Crystal & Space group & Case & Functional & Shortest interatomic distance d(Be–Be) at the highest stress for pairs that were neighbours before straining [Å] & Length of the longest original Be–Be bond at the stress maximum [Å] \\
\hline
beryllium & P63/mmc & tensile axis ∥ [0001], all other σ_ij = 0 & r²SCAN & 2.23 & 2.46 \\